DFT results

At the r²SCAN with HSE06 band edges level, a bismuth substitutional in cubic diamond (carbon) shows a free-to-bound emission linewidth at 300 K (hole capture in charge state 0) of 0.39 eV.